Formula	Space group	Case	Functional	Result
Y6SnSiC2	Fm-3m	-	MACE-MPA-0 (machine-learned potential)	polycrystalline shear modulus in the Voigt-Reuss-Hill approximation 59.82 GPa; Young's modulus (Voigt–Reuss–Hill average) 145.5 GPa; C11 168.7 GPa; C12 43.61 GPa; C44 58.06 GPa; Poisson's ratio νH in the Hill approximation 0.216
K2Te5	C2/m	-	PBEsol	polycrystalline shear modulus in the Voigt-Reuss-Hill approximation 8.46 GPa; Young's modulus (Voigt–Reuss–Hill average) 22.27 GPa; Poisson's ratio νH in the Hill approximation 0.317; aggregate compressional wave velocity VP 2.582 km s⁻¹; speed of sound (shear waves, polycrystal) 1.337 km s⁻¹; θD from elastic constants 135.0 K
Ti3Ru4Ir	R-3m	-	PET-MAD-S 1.6 (machine-learned potential)	polycrystalline shear modulus in the Voigt-Reuss-Hill approximation 57.78 GPa; Young's modulus (Voigt–Reuss–Hill average) 158.0 GPa; C11 293.1 GPa; C12 183.4 GPa; C13 126.4 GPa; C33 327.3 GPa
zincblende SiGe	-	at a pressure of 6 GPa	PET-OMAD-S (machine-learned potential)	polycrystalline shear modulus in the Voigt-Reuss-Hill approximation 46.86 GPa; Young's modulus (Voigt–Reuss–Hill average) 122.1 GPa; C11 146.5 GPa; C12 81.92 GPa; C44 60.18 GPa; Poisson's ratio νH in the Hill approximation 0.303